Calculated properties

| compound | space group | functional | formation energy [eV/atom] |
|---|---|---|---|
| CsCaC2O6 | C2/c | r²SCAN | -1.94 |
| YMnIn5 | P4/mmm | r²SCAN | -0.33 |